Calculated properties

Within r²SCAN+rVV10, the etch step CHF3(g) → CF2 (near the surface, with no covalent bond to it) + F (on 1 Ti) + H (on 1 O) (CHF3 breaking its C-F bond) on clean anatase TiO₂ (001) slab (1.28 nm² cell) (remark: the saddle covers only a later part of the step) is found to have a F-C distance at the transition state (a bond that the reaction breaks) of 1.86 Å and a lower bound on the transition state's imaginary frequency of 511 cm-1.

The etch step CHF3(g) → CHF2 (on 1 Cu) + F (on 3 Cu) (CHF3 breaking its C-F bond) on bare copper (100) facet (1.01 nm² cell) was studied in r²SCAN+rVV10, where its F-C distance at the transition state (a bond that the reaction breaks) equals 2.10 Å and its lower bound on the transition state's imaginary frequency equals 315 cm-1.